Calculated properties

Mg on Al's site next to N on O's site in alpha-Al2O3 (R-3c) (charge +3, spin 1/2, about C1 symmetry, nucleus: O with 1 N at 1.34 Å and 2 Al at 1.90 to 2.10 Å, 1.34 Å from the atom with the most spin) was studied in r2SCAN on HSE06 geometries, where its quadrupole coupling eQVzz/h of ¹⁷O equals -12.5 MHz and its net spin on the atom (in its Voronoi cell) equals 0.160 electrons. Within r2SCAN on HSE06 geometries, the aluminum–gallium complex (Al_Zr–Ga_Zr) in monoclinic zirconia (charge -1, spin 1/2, about C1 symmetry, nucleus: O with 1 Al at 1.95 Å and 2 Zr at 2.04 to 2.05 Å, 2.38 Å from the atom with the most spin) (remark: this charge is never the stable one) is found to have a quadrupole coupling eQVzz/h of ¹⁷O of -1.37 MHz and a net spin on the atom (in its Voronoi cell) of 0.125 electrons.